DFT results

| crystal | system | functional | remark | ⁷Li quadrupole coupling constant (QCC) [MHz] | quadrupolar asymmetry parameter η_Q |
|---|---|---|---|---|---|
| AlN | lithium replacing aluminum paired with calcium replacing aluminum (Li_Al–Ca_Al), charge 0, spin 1/2, about C1 symmetry, nucleus: Li with 4 N at 1.87 to 2.04 Å, part of the defect, 2.04 Å from the atom with the most spin | HSE06 | the sign means little, as η is near 1 | 0.41 | 0.90 |